crystal & symmetry & functional & result \\
\hline
SrRh2As2 & I4/mmm & r²SCAN & mean Bader charge (Sr) 1.43 e; mean Bader charge (Rh) -0.29 e; mean Bader charge (As) -0.42 e \\
Bi$_4$Au$_2$Pt & Cmmm & r²SCAN+rVV10 & unscreened plasma energy of free electrons 4.95 eV; least unscreened plasma energy over polarisations 4.00 eV; lowest plasmon 11.25 eV; plasmonic quality −ε1/ε2 at 633 nm 0.18; sunlight absorbed by an opaque piece 37 %; daylight through a 10 nm film 24 % \\
CmVS$_3$ & Pnma & r²SCAN & mean Bader basin volume (Cm) 18.4 Å³; mean Bader basin volume (V) 9.6 Å³; mean Bader basin volume (S) 22.1 Å³ \\
ZrScSb$_2$ & I4$_1$/amd & r²SCAN+rVV10 & mean interband ε2 from 800 to 2500 nm 14 \\
Mg2PtAu6 & C2/m & r²SCAN & states at Fermi level with spin-orbit coupling 0.28 per eV per atom \\
Cu$_2$Co$_3$La & P6/mmm & r²SCAN & nearest neighbours (Co–Co) 2.50 Å; nearest neighbours (Co–Cu) 2.52 Å; nearest neighbours (La–Cu) 2.89 Å \\
Pt3Si4 & C2/m & r²SCAN & unscreened plasma energy of free electrons 6.34 eV; least unscreened plasma energy over polarisations 5.01 eV; lowest plasmon 20.16 eV; plasmonic quality −ε1/ε2 at 633 nm 0.27; sunlight absorbed by an opaque piece 39 %; daylight through a 10 nm film 38 % \\
CoPtGe2 & Pmc21 & r²SCAN & plasma frequency 3.54 eV; rms Fermi velocity 6.53 ×10⁵ m/s; resistivity times mean free path 26.1 ×10⁻¹⁶ Ω m²; lowest plasma frequency 2.51 eV; highest plasma frequency 4.93 eV; resistivity times mean free path along best axis 13.7 ×10⁻¹⁶ Ω m² \\
BaAg8As4 & I4/m & r²SCAN & interband ε2 (0.5 eV) 35; interband ε2 (0.75 eV) 14; interband ε2 (1 eV) 13; interband ε2 (1.25 eV) 8.2; interband ε2 (1.5 eV) 15; interband ε2 (2 eV) 14 \\
Al$_3$Ir$_2$NiZrSc$_2$ & Amm2 & r²SCAN & mean interband ε2 from 800 to 2500 nm 36 \\
Ba6AsTe2Br3 & C2/m & r²SCAN+rVV10 & electrons per atom (filled shells, Te 5s) 1.8; band centre from the Fermi level (filled shells, Te 5s) -11.79 eV; electrons per atom (filled shells, Te 5p) 5.4; band centre from the Fermi level (filled shells, Te 5p) -3.58 eV; electrons per atom (filled shells, Br 4p) 5.8; band centre from the Fermi level (filled shells, Br 4p) -6.15 eV \\
Mn$_2$Rb$_3$I$_2$Cl$_5$ & I4/mmm & HSE & theoretical least direct gap 4.85 eV; theoretical band gap with spin-orbit coupling 4.57 eV \\